r2SCAN run on a-InGaZnO4, Zn atom (bonded to 4 O; 2.44 Å from the defect) at interstitial H (charge -1; as a hydroxyl; nearest metals Zn at 2.3 Å, In at 2.4 Å, Zn at 2.4 Å, Zn at 2.5 Å and Zn at 2.8 Å) (remark: not checked against measurements; a learned potential made the glass; it may ionize in a larger cell; metals trap two of the electrons, and in HSE06 such forms are almost never as stable as charge +1; includes a lasting rearrangement of the glass; without the cell's charged background, about 0.2 eV higher per unit of positive charge; with the core hole its sign may differ) finished: initial-state Zn 1s binding-energy shift (relative to its element's mean in the defect-free film) = 0.09 eV, initial-state Zn 1s binding-energy shift (relative to the same atom without the defect) = 0.52 eV